Computed values

Within r2SCAN+rVV10, t-KNbO3(001) (space group P4mm) between VN(001) electrodes in short circuit (17 cation planes thick, ending in KO, rock-salt VN strained to fit the film, started as one domain, polarity named as it started, at the interface that the polarization points away from) (remark: not checked against measurements; the film split into two opposed domains, so its polarization and field are only means) is found to have an O(film)–V(electrode) contacts per unit interface area of 6.3 per nm², a length of the shortest contact between oxygen in the film and vanadium in the electrode of 1.69 Å, an average O(film)–V(electrode) bond length of 1.69 Å, a K(film)–V(electrode) contacts per unit interface area of 31.7 per nm², a length of the shortest contact between potassium in the film and vanadium in the electrode of 2.99 Å and an average K(film)–V(electrode) bond length of 3.45 Å. Within r2SCAN+rVV10, a short-circuited V(111)/ZrO2(111)/V(111) capacitor with the film in the ferroelectric Pca2_1 phase (6 cation planes thick, bcc V strained to fit the film, abrupt single-domain model, polarization counted from cubic fluorite, at the interface that the polarization points toward) (remark: not checked against measurements; an electrode reconstructed) is found to have an O(film)–V(electrode) contacts per unit interface area of 10.9 per nm², a length of the shortest contact between oxygen in the film and vanadium in the electrode of 1.88 Å, an average O(film)–V(electrode) bond length of 1.99 Å, a Zr(film)–V(electrode) contacts per unit interface area of 39.4 per nm², a length of the shortest contact between zirconium in the film and vanadium in the electrode of 2.77 Å and an average Zr(film)–V(electrode) bond length of 3.41 Å.